Calculated properties

When a near-interface oxygen interstitial in HfO2/SiO2/strained Si0.5Ge0.5(001) (lattice-matched in plane to Si) (0.8 Å into the amorphous SiO2 from interface 1, the upper (001) face of Si0.5Ge0.5 against SiO2, bonded to 2 Si at charge 0, bonded to 2 Si at charge -2) is calculated with HSE06 (remark: one site in one model; its rebonding leaves an atom further out short of a bond; not converged with the cell's size; this method missed its lab check), the (0/-1) charge transition level above the VBM of Si0.5Ge0.5 is 0.55 eV, the E_CBM(Si0.5Ge0.5) − ε(0/-1) is 0.18 eV, the thermodynamic transition level ε(0/-1) relative to the valence band maximum of amorphous SiO2 is 4.98 eV, the E_c − E(0/-1), amorphous SiO2 is 2.49 eV, the thermodynamic transition level ε(0/-1) relative to the valence band maximum of amorphous HfO2 is 4.26 eV and the E_c − E(0/-1), amorphous HfO2 is 1.29 eV.

We ran TASK on an O-vacancy–H complex near the interface of SiO2 on Si0.5Ge0.5(001) at its own relaxed lattice constant (0.0 Å into the amorphous SiO2 from interface 1) (remark: one site in one model; the same calculation in HSE06 missed its lab check) and found that its (+1/-1) charge transition level above the VBM of Si0.5Ge0.5 is 0.15 eV.

We ran r2SCAN on a Ge vacancy with added 2 H near the interface of pseudomorphic Si0.5Ge0.5 on Si(001) (3.5 Å into the Si0.5Ge0.5 from interface 1) (remark: one site in one model; one charge is only metastable; the same calculation in HSE06 missed its lab check) and found that its (-1/-2) charge transition level above the VBM of Si0.5Ge0.5 is 0.91 eV.